Calculated properties

LaZnAl₂Si (#42) by DFT-HSE06 → V/N 19.5 Å3/atom
CrWN₂ (#25) by SCAN+rVV10 → V/N 9.1 Å3/atom
CdSiBi2 (I-42d), -1% uniaxial strain along [100] by DFT (LDA) → V/N 31.9 Å3/atom
Ti₃Ag₂Ga (#123) by DFT (LDA) → V/N 15.4 Å3/atom